HgCu$_{4}$ in I4/m by AM05 => formation energy 0.08 eV/atom
BSeCl in Amm2, -1% uniaxial strain along [010] by r2SCAN+rVV10 => energy relative to the unstrained cell 0.191 meV/atom, uniaxial stress, positive in tension -0.165 GPa
AlCu in Cmmm by HSE06 hybrid DFT => calculated band gap 0.00 eV; vs lab value: AlCu (body-centered orthorhombic): band gap = 0 eV (metallic, no gap)
BaSr$_{2}$ZnSi$_{2}$O$_{8}$ in P$\bar{3}$m1 by rigid-ion Morse (force field) (remark: without LO-TO splitting) => highest zone-center phonon frequency 934 cm-1
Li3InAl2S6 in I-4 by DFT (PBEsol) => mean electron effective mass 0.41 m_e
TaRhCoZn in I$\bar{4}$m2, P = 20 GPa by PET-MAD-S 1.6 (machine-learned potential) => lowest optical phonon at the zone centre (negative if imaginary) 174.1 cm⁻¹
MgCeSn in I4/mmm by r2SCAN meta-GGA (remark: without LO-TO splitting) => highest zone-center phonon frequency 237 cm-1
La$_{2}$InFeO$_{6}$ in R$\bar{3}$ by CAM-B3LYP (remark: not the ground state) => net magnetic moment 0.50 μB/atom
famatinite Cu3SbS4 in I-42m, -2% uniaxial strain along [100] by HSE06 hybrid DFT (remark: doubtful) => calculated band gap 0.78 eV; vs lab value: unstrained Cu3SbS4 (famatinite, I-42m): band gap = 0.74 eV (298 K)
SrAu$_{2}$Ge$_{2}$ in I4/mmm by TPSS => formation energy -0.43 eV/atom
Sc3FeO in Pm-3m by r2SCAN meta-GGA (remark: without LO-TO splitting) => highest zone-center phonon frequency 453 cm-1
BaSrSn$_{2}$Te$_{4}$ in P2/m by PET-OMat-S (machine-learned potential) => formation energy -0.98 eV/atom
TlNaS in P4/nmm by DFT (PBEsol) (remark: without LO-TO splitting) => highest zone-center phonon frequency 213 cm-1
Mn3Co in P63/mmc by HSE06 hybrid DFT (remark: doubtful: a missing or small moment may come from starting with too little spin, or none) => density of states within about 0.2 eV of the Fermi level 0.793 states/eV per atom
Mo$_{3}$S$_{5}$Te in Cm by rev-vdW-DF2 => mean electron effective mass 0.75 m_e
SrHN in I4mm by r2SCAN+D3(BJ) => mean electron effective mass 0.32 m_e
NiCu$_{8}$ in I4/mmm by r2SCAN meta-GGA => formation energy 0.01 eV/atom
Fr$_{3}$CsBr$_{4}$Cl$_{4}$ in Amm2 by HSE06 hybrid DFT => lattice constant a 7.020 Å, lattice constant b 7.020 Å, lattice constant c 22.28 Å, density 3.821 g/cm³, mean distance to the nearest neighbour 2.930 Å
Fr$_{2}$Na$_{3}$Br$_{2}$Cl$_{3}$ in Cm by r2SCAN+D3(BJ)-ATM (remark: doubtful: it includes the strain energy of another functional's geometry) => formation energy -2.08 eV/atom
Rb2Pt in Fm-3m by MACE-MPA-0+D3(BJ) (machine-learned potential) => lowest optical phonon at the zone centre (negative if imaginary) 68.24 cm⁻¹
BeMg3SeS3 in Cm by r2SCAN meta-GGA => highest zone-centre vibration of the computed cell 478.8 cm⁻¹
ZrPtSSe$_{3}$ in Pm by r2SCAN+D3(BJ) => density 6.849 g/cm³, mean distance to the nearest neighbour 2.499 Å, lattice constant a 5.957 Å, lattice constant b 3.703 Å, lattice constant c 6.104 Å, β of the conventional cell 90.88 °
C$_{2}$BrNO in P$\bar{1}$ by SevenNet-l3i5+D3(BJ) (machine-learned potential) => lowest optical phonon at the zone centre (negative if imaginary) 22.13 cm⁻¹
AgHI$_{2}$ in I4/mcm by r2SCAN meta-GGA (remark: without LO-TO splitting) => highest zone-center phonon frequency 715 cm-1